We ran rev-vdW-DF2 on an ordered monolayer of the thiol C10H5F17S (R-SH → RS* + H*, R = 1H,1H,2H,2H-perfluorodecyl, H* on a surface anion) on bare tetragonal SrTiO3(001), TiO2-ended (2.2 molecules/nm², 2 per cell) (remark: this kind of calculation missed its lab check) and found that its height of the monolayer's topmost atom above that of the uncoated surface, excluding hydrogen atoms is 10.5 angstrom.
We ran r²SCAN on an O atom (bonded to 4 In; 3.61 Å from the defect) at interstitial H (charge -1; as a hydroxyl; nearest metals Ga at 2.5 Å, In at 2.7 Å, In at 2.9 Å, In at 2.9 Å and In at 2.9 Å) in amorphous InGaZnO_x (In/Ga/Zn molar ratio 10/1/1) (remark: not checked against measurements; a learned potential made the glass; metals trap two of the electrons, and in HSE06 such forms are almost never as stable as charge +1; without the cell's charged background, about 0.2 eV higher per unit of positive charge; with the core hole its sign may differ) and found that its O 1s BE shift (initial state only) vs. mean O BE of the defect-free film is -0.06 eV and its O 1s binding energy shift without final-state effects, relative to the same atom in the absence of the defect is -0.01 eV.
When rock-salt ZnO with 1 Be for Zn in 16 formula units (stress-free, space group R3m, pseudocubic axes a ≤ b ≤ c) is calculated with r²SCAN+rVV10 (remark: not checked against measurements; includes local shifts around the defects), the average polar displacement of Zn along a is 0.035 angstrom, the mean polar displacement Δ_Zn along b is 0.035 angstrom, the average c-axis polar displacement of zinc atoms is 0.035 angstrom and the ionic polarization calculated from formal charges is 17.2 μC/cm2.
We ran HSE06 ΔSCF on r²SCAN+rVV10 geometries on a C atom (bonded to 3 H and Si; one of 3 alike) of intact adsorbed SiMe3Cl on fluorinated ZnO(10-10) surface of wurtzite, 11.9 F per nm² (surface coverage 0.75 nm⁻²) (remark: not checked against measurements; the surface is metastable, as it has a lower form; at best metastable, as a reacted form is lower; a bond of the surface opens) and found that its core-level shift (CLS) of C 1s relative to the C atom with 3 H and one Si as nearest neighbors in the free Me3SiCl molecule is 0.67 eV.
When an added Zn atom in a-Na2Si2O5 (q = +1, E_F = E_g/2 above the VBM, average of the lowest-energy sites of all cells) is calculated with r²SCAN+rVV10 on r²SCAN geometries (remark: not checked against measurements; a learned potential made the glass), the E_sol vs. bulk Zn is 0.75 eV and the insertion energy relative to an isolated Zn atom is -0.93 eV.
We ran GGA-PBEsol on the band of the Ge-H stretch of GeH bonded to three Ge (one mode per cell) at the reacting site after the step SiH3CH3(g) → SiH2CH3* + H* (at the two atoms of one dimer (bare Ge and bare Ge)) on bare germanium (001) surface with a 2×1 reconstruction (lateral cell size 2.6 nm²) (remark: the product may have lower forms) and found that its harmonic wavenumber is 1974 cm^-1.
When a free-standing (011) film of 8 cation layers cut from polar orthorhombic (Pca21) HfO2 (polar axis c, with 1 × (OH⁻ added on the positive face and H⁺ added on the negative face) per 37 Å² cell) is calculated with r²SCAN+rVV10 (remark: not checked against measurements; the bare film is only metastable; sensitive to the arrangement of H), the ionization potential change ΔI compared with the bare slab (bulk valence band top to vacuum level, both faces averaged) is 0.49 eV.
We ran rev-vdW-DF2//r²SCAN+rVV10 on the reaction O(surface) + 2 HF(g) → 2 F(surface) + H2O(g) on fluorinated anatase TiO2(101) (5.2 nm⁻² terminal F, 5.2 nm⁻² bridging F) after O→F exchange of 5.2 O nm⁻², 2 F per O (lateral cell area of 1.16 nm²) (remark: not checked against measurements; a rebuilt layer, which a real surface needn't reach) and found that its average ΔE of reaction over the coverage range from zero to the present coverage is -0.80 eV and its mean energy change of the reaction on going from 3.4 nm⁻² to this coverage is -1.00 eV.
We ran r²SCAN+rVV10 on the WSi2(110)/wz-AlN(0001)/WSi2(110) stack in short circuit (8 cation planes thick, tetragonal WSi2 strained to fit the film, abrupt single-domain model, polarized from bottom to top, with one N moved from the film's outermost layer into the electrode at the bottom interface, one per 75 Å², neutral cell, planes counted from the interface that the polarization points away from) (remark: not checked against measurements; an electrode reconstructed) and found that its out-of-plane polar off-centering of cations relative to anions in cation plane 7 is 0.59 angstrom and its out-of-plane polar off-centering of cations relative to anions in cation plane 8 is 0.63 angstrom.
When an O atom (bonded to 1 Ga and 3 Zn; 3.99 Å from the defect) at interstitial H (charge -1; as a hydroxyl; nearest metals Zn at 2.5 Å, Zn at 2.6 Å, Zn at 2.7 Å, Zn at 2.8 Å and Zn at 2.9 Å) in amorphous Ga-Zn oxide (Ga:Zn = 1:5) is calculated with r²SCAN (remark: not checked against measurements; a learned potential made the glass; metals trap two of the electrons, and in HSE06 such forms are almost never as stable as charge +1; includes a lasting rearrangement of the glass; without the cell's charged background, about 0.2 eV higher per unit of positive charge; with the core hole its sign may differ), the O 1s BE shift (initial state only) vs. mean O BE of the defect-free film is 0.45 eV and the O 1s binding energy shift without final-state effects, relative to the same atom in the absence of the defect is 0.28 eV.
When Fe on Ge's site in rutile GeO2 (P42/mnm) (in its lowest form at each charge) is calculated with r²SCAN (remark: the supercell may bias an open shell's anisotropy; not checked against measurements), the slope of the defect formation energy versus biaxial strain in the (001) plane (tensile positive) for charge state 0 is 45 meV/% and the strain derivative of the defect formation energy under uniaxial tension along [100], charge state 0 is 12 meV/%.
We ran HISS on Zn on Si's site near the interface of pseudomorphic Si0.75Ge0.25 on Si(001) (site with 4 bonded Si neighbours, 2.0 Å into Si from interface 1) (remark: one site in one model; shallow levels aren't counted) and found that its equilibrium charge state with E_F = E_VBM of Si0.75Ge0.25 is 0.00 e and its equilibrium charge state with E_F at the conduction band edge of Si0.75Ge0.25 is -2 e.
When F⁻ attack on a TaO(OH)2-OTaO(OH)2 cluster representing Ta2O5 with Ta–O bond rupture in aqueous medium (6 extra explicit H2O, [etchant] = 1 M, incoming ligand coordinates to the metal first) is calculated with PBE0-D3(BJ)/SMD//B3LYP-D4 (remark: this method missed its lab check; the change with temperature is unreliable; the metal has fewer neighbors than in many solids, so may react far more easily than its film; the metal may hold too few waters; ωB97M-V's barriers on metals are below measured ones; forms with a further bridge, which can be much lower, were left out), the common logarithm of the transition-state theory (TST) rate per bond per second in 1 molar etchant at 80 °C is 6.2.
We ran LC-ωPBE-D3(BJ)/SMD//B3LYP-D4 on the aqueous cleavage of the Zn-O bond of Zn(OH)(H2O)2-OZn(OH)(H2O)2 (a cluster model of an oxide of In, Ga, Zn or Sn, such as IGZO or ITO) by HF2⁻ with NH4⁺ (with 3 extra waters treated explicitly, 1 mol L⁻¹ preassembled etchant, metal first coordinates the incoming group) (remark: this method missed its lab check; the metal has fewer neighbors than in many solids, so may react far more easily than its film; the metal may hold too few waters; ωB97M-V's barriers on metals are below measured ones; forms with a further bridge, which can be much lower, were left out) and found that its overall free-energy barrier ΔG‡ (25 °C, largest climb from the reactants or any earlier minimum, even an off-pathway one) is 68.9 kJ mol⁻¹ and its decadic logarithm of the Eyring–Polanyi rate per bond in s⁻¹ at 25 °C with the pre-formed etchant complex at 1 mol dm⁻³ is 0.7.
We ran r²SCAN+rVV10 on the etch step *Al + *NH2 + HBr(g) → *Al-Br + NH3(g) (HBr turning NH2 into NH3; once the site has reacted with 1 HBr) on AlN(10-10) with all outermost Al and N atoms singly capped by F and H respectively (periodic slab with a lateral area of 0.93 nm²) (remark: not checked against measurements; a higher saddle may lie on the way; a lower path may exist; includes a rearrangement after desorption; includes the relief of any strain from the step before; the reference surface relaxed to a lower form; the saddle covers only a later part of the step) and found that its overall reaction barrier, taken as the greatest climb from any state to a later one on the energy profile including desorption is 3.00 eV.
When the Ge_Si-O_C associate in 4H-SiC (4H polytype, charge +2, on the C site with 4 Si at 1.88 to 1.90 Å and the Si site with 4 C at 1.89 to 1.90 Å, atom: O with 3 Si at 1.94 Å and 1 Ge at 2.24 Å, part of the defect) is calculated with HSE06 ΔSCF on r²SCAN geometries (remark: such values missed their lab check), the O 1s core-level binding energy shift relative to substitutional O on the C site in charge state +2 is -0.14 eV.
When the decomposition of surface-bound CH3OH to surface-bound CH3O and H on Ir(211) with 1.8 coadsorbed CH2CHCH2 per nm² (simulation cell of 1.09 nm² in the surface plane) is calculated with rev-vdW-DF2, the O-H bond length in the transition state (breaking bond) is 1.36 angstrom, the modulus of the imaginary harmonic frequency of the transition structure on a rigid slab is 1101 cm^-1, the Bader charge on the adsorbate in the transition state (net) is -0.18 e and the ΔZPE‡ (forward) is -0.19 eV.
When wurtzite AlN with Mg on 8.33% of the cation sites and Zr on 8.33% of the cation sites ((0001) film at -1% biaxial strain, one quasi-random Al40Mg4Zr4N48 cell, uniform polarization reversal through the layered hexagonal structure) is calculated with r²SCAN+rVV10 (remark: this method missed its lab check; real films switch at far lower fields), the forward intrinsic coercive field (maximum-slope estimate from the switching path) is 33.4 MV/cm and the intrinsic coercive field from max. dE/dP along the path, backward switching is 32.7 MV/cm.
When the reaction O-H* + [Cu(iPr-amd)]2 → O-Cu2(iPr-amd)* + HiPr-amd (first ligand exchange; iPr-amd = N,N'-diisopropylacetamidinato) on (0001)-oriented α-Al2O3 with a hydroxylated surface, 15.3 bridge-bonded OH per nm² (1.37 nm² slab cell) is calculated with rev-vdW-DF2//r²SCAN+rVV10 (remark: not checked against measurements), the E_ads of the unreacted molecule (negative = bound) is -1.42 eV, the E(separated products) − E(separated reactants) is 0.12 eV, the ΔE_rxn from the separated reactants to the separated products, at the most favourable site found is 0.04 eV, the reaction energy ΔE, separated reactants → adsorbed products (before desorption) is -0.22 eV and the product desorption energy is 0.34 eV.
We ran B2GP-PLYP-D3(BJ)//ωB97X-D3(BJ) on the gas-phase ion-pair formation e⁻ + Ru(CO)2(tBu-dad) → Ru(CO)(tBu-dad)⁻ + CO⁺ + e⁻ (tBu-dad: 1,4-di-tert-butyl-1,4-diazabutadiene) (remark: not checked against measurements; a ground state's spin is unsure) and found that its minimum energy thermochemically required for the reaction at 0 K is 15.02 eV.
We ran optB88-vdW//rev-vdW-DF2 on Al(CH3)2Cl adsorbed on Al-terminated θ-CuAl2(001) precovered with 3.8 (Cp) per nm² (simulation cell of 1.83 nm² in the surface plane) (remark: the same calculation in rev-vdW-DF2 missed its lab check on clean surfaces; the surface itself rearranges; an adsorbed state may be short-lived; the search may have missed a lower arrangement of the layer; the clean surface's cell may differ in width; it binds differently on the clean surface) and found that its change in adsorption energy relative to the clean surface (positive = weaker binding) is 0.36 eV.
When an O atom (bonded to 1 In and 2 Ga; 1.72 Å from the defect) at interstitial H (charge +1; as a hydroxyl; nearest metals Ga at 2.3 Å, Zn at 2.3 Å, Ga at 2.4 Å, Ga at 2.5 Å and In at 2.8 Å) in amorphous InGaZnO_x (In/Ga/Zn molar ratio 1/4/1) is calculated with r²SCAN (remark: not checked against measurements; a learned potential made the glass; without the cell's charged background, about 0.2 eV higher per unit of positive charge; with the core hole its sign may differ), the O 1s BE shift (initial state only) vs. mean O BE of the defect-free film is 0.23 eV and the O 1s binding energy shift without final-state effects, relative to the same atom in the absence of the defect is 0.43 eV.
When bulk CdTe (F-43m) in which 3.12% of the cadmium sites are occupied by lithium (impurity density 4.5×10²⁰ cm⁻³) (periodically arranged neutral impurities, cell dimensions from r2SCAN+rVV10 for the undoped crystal, no spin-orbit interaction) is calculated with r²SCAN (remark: the same calculation in HSE06 missed its lab check), the Moss–Burstein shift from rigid-band doping of the pure host to the same hole concentration is 0.247 eV, the optical mass m_opt of the pristine host in the rigid-band approximation (RBA) at equivalent hole doping is 0.614 m₀ and the unscreened plasma energy of the undoped host in the rigid-band approximation at the same hole concentration is 1.01 eV.
We ran GGA-PBEsol on Co-doped rocksalt ZnO with 4.17% of the cation sites substituted (no applied stress, one SQS realization with cell contents Zn46Co2O48) (remark: not checked against measurements) and found that its a lattice parameter is 4.262 angstrom.
When P21/c Hf0.25Zr0.75O2 with 12.5% of the cations replaced by La, charge-balanced by O vacancies at 3.12% site concentration (no applied stress, one SQS realization with cell contents Zr21Hf7La4O62) is calculated with r²SCAN+rVV10, the density ρ is 6.757 g/cc and the effective polar vibrational mode frequency is 321 cm^-1.
We ran HSE06-D3(BJ) on the band of the Si-N stretch of NH2 bonded to Si (2 modes per cell) at the reacting site before the step N-H* + SiMe3(NMe2) → N-SiMe3* + HNMe2 on NH2/NH-terminated β-Si3N4(10-10) (4.5 NH2 nm⁻², 4.5 NH nm⁻²) (lateral cell size 1.3 nm²) and found that its bond length averaged over the stretching bonds is 1.727 angstrom.
We ran PBEsol ΔSCF on r²SCAN+rVV10 geometries on an N atom (in C6H14NSi; bonded to 2 C and Si) of reacted SiH3(NiPr2) (split into C6H14NSi (on Ta) and 3 × H (on Ta)) on adsorbate-free Ta(110) (surface coverage 0.81 nm⁻²) (remark: its lab check passed, but had no case like this; other products may be lower) and found that its N 1s core-level binding energy (CLBE, Fermi-level reference, aligned to one measured peak) is 397.71 eV.
We ran r²SCAN on an O atom (bonded to 1 In and 2 Ga; 3.67 Å from the defect) at an O vacancy with one H 2.6 Å away (charge -1; as H on metal; the missing O was bonded to 2 In and 1 Ga; the metals nearest to the vacant site are Ga at 1.6 Å, In at 1.9 Å, In at 2.0 Å, Ga at 3.6 Å and In at 3.7 Å) in indium gallium oxide (amorphous, 1 In per 1 Ga) (remark: not checked against measurements; a learned potential made the glass; metals trap two of the electrons, and in HSE06 such forms are almost never as stable as charge +1; without the cell's charged background, about 0.2 eV higher per unit of positive charge; with the core hole its sign may differ) and found that its O 1s BE shift (initial state only) vs. mean O BE of the defect-free film is -0.04 eV and its O 1s binding energy shift without final-state effects, relative to the same atom in the absence of the defect is -0.06 eV.
We ran r²SCAN+rVV10 on polar orthorhombic Hf0.5Zr0.5O2 (space group Pca2_1) with 6.25% of the cations replaced by Ba and 12.5% by Nb (no applied stress, one SQS realization with cell contents Hf13Zr13Nb4Ba2O64) and found that its mean Born charge of niobium is 6.18 e, its mean Born charge of hafnium is 5.33 e, its mean Born charge of zirconium is 5.37 e, its mean Born charge of barium is 2.89 e and its mean Born charge of oxygen is -2.65 e.
We ran HSE06 on the Au_Si-Fe_i associate in diamond cubic Si (charge-state-specific ground-state geometry) (remark: the spin is unsure) and found that its change in defect formation energy at -1.5% volumetric strain under hydrostatic deformation, charge state -1, Fermi level at the VBM is 86 meV, its change in defect formation energy at +1.5% volumetric strain under hydrostatic deformation, charge state -1, Fermi level at the VBM is -86 meV, its E_f(ε) − E_f(0) for charge state q = -1 with E_F at the VBM, biaxial strain ε = -2% in the (001) plane, most favorable orientation is -7 meV, its E_f(ε) − E_f(0) for charge state q = -1 with E_F at the VBM, biaxial strain ε = +2% in the (001) plane, most favorable orientation is -398 meV, its formation energy at -1% strain under [110] uniaxial stress relative to the unstrained crystal, charge state -1, energetically most favourable orientation, Fermi level at the valence band maximum is -78 meV and its formation energy at +1% strain under [110] uniaxial stress relative to the unstrained crystal, charge state -1, energetically most favourable orientation, Fermi level at the valence band maximum is -90 meV.
We ran LDA on a rutile (101) TiO2/SnO2 SL (fully relaxed P21/c cell, 3/1 cation-plane repeat, ideal rutile coordinate system) (remark: the same calculation in PBEsol on the r2SCAN+rVV10 structure missed its lab check; the rutile cell can't hold a distortion that may lower it) and found that its ε_∞,aa is 6.23, its high-frequency dielectric constant along b is 6.27 and its cc component of the high-frequency dielectric tensor ε_∞ is 7.26.
When SiF3(NiPr2)⁺ → SiF3 + NiPr2⁺ (rearranged), gas phase is calculated with ωB97M-V//ωB97X-D3(BJ) (remark: not checked against measurements), the dissociation energy (T = 0 K) is 0.69 eV.